## am-InGaZnO4, O atom (bonded to 1 In, 1 Ga and 1 Zn; 3.69 Å from the defect) at interstitial H (charge -1; as a hydroxyl; nearest metals Zn at 2.4 Å, Ga at 2.4 Å, Zn at 2.5 Å, In at 2.7 Å and In at 2.8 Å)
r2SCAN meta-GGA results
remark: such values missed their lab check; a learned potential made the glass; metals trap two of the electrons, and in HSE06 such forms are almost never as stable as charge +1
quadrupole coupling C_Q of ¹⁷O: 4.92 MHz
field-gradient asymmetry η: 0.62

## Zr2Al [I4/mcm], r2SCAN structure
r2SCAN + Boltzmann transport with a constant mean free path results
remark: this method missed its lab check; the bands' parts of the mean Hall coefficient nearly cancel, so unequal scattering could change even its sign
apparent carrier density from the size of the mean Hall coefficient at 295 K: 4.33 ×10²² cm⁻³
Hall mobility at 295 K per nm of mean free path: 1.12 cm²/(V s)